At the r2SCAN level, Sm2Sn2O7 in Fd-3m shows a highest phonon frequency of 743 cm-1, a mean phonon frequency of 339 cm-1, a Debye temperature of the mean phonon frequency of 651 K, a widest phonon gap of 26 cm-1, a zero point energy of 63.1 meV/atom and an isochoric specific heat at 298 K of 0.330 J/(g K).
According to r2SCAN+rVV10, VS3 in P21/m, #11 has a highest phonon frequency of 613 cm-1, a mean phonon frequency of 266 cm-1, a Debye temperature of the mean phonon frequency of 509 K, a widest phonon gap of 182 cm-1, a zero point energy of 49.4 meV/atom and an isochoric specific heat at 298 K of 0.581 J/(g K).
According to r2SCAN+U, FeVO4·H2O in P-1, #2 has a highest phonon frequency of 3590 cm-1, a highest longitudinal phonon frequency at gamma of 3590 cm-1, a mean phonon frequency of 675 cm-1, a Debye temperature of the mean phonon frequency of 1295 K, a widest phonon gap of 1818 cm-1 and a zero point energy of 125.5 meV/atom.
At the r2SCAN+rVV10 level, BaGaAlSe4 in P4/nbm, #125 shows a highest phonon frequency of 411 cm-1, a highest longitudinal phonon frequency at gamma of 411 cm-1, a mean phonon frequency of 163 cm-1, a Debye temperature of the mean phonon frequency of 312 K, a widest phonon gap of 62 cm-1 and a zero point energy of 30.3 meV/atom.
According to r2SCAN, sulvanite-type Cu3NbSe4 has a highest phonon frequency of 322 cm-1, a highest longitudinal phonon frequency at gamma of 320 cm-1, a mean phonon frequency of 159 cm-1, a Debye temperature of the mean phonon frequency of 305 K, a widest phonon gap of 66 cm-1 and a zero point energy of 29.5 meV/atom.
According to r2SCAN+U, Fe(PO4)F in C2/c, #15 (remark: may be too low, without LO-TO splitting) has a highest phonon frequency of 1040 cm-1.
At the r2SCAN level, Cu2InBS4 in I-4, #82 shows a highest phonon frequency of 614 cm-1, a highest longitudinal phonon frequency at gamma of 606 cm-1, a mean phonon frequency of 259 cm-1, a Debye temperature of the mean phonon frequency of 498 K, a widest phonon gap of 166 cm-1 and a zero point energy of 48.2 meV/atom.
At the r2SCAN level, Cu2O(SeO3)-II shows a highest phonon frequency of 809 cm-1, a highest longitudinal phonon frequency at gamma of 809 cm-1, a mean phonon frequency of 349 cm-1, a Debye temperature of the mean phonon frequency of 669 K, a widest phonon gap of 91 cm-1 and a zero point energy of 64.9 meV/atom.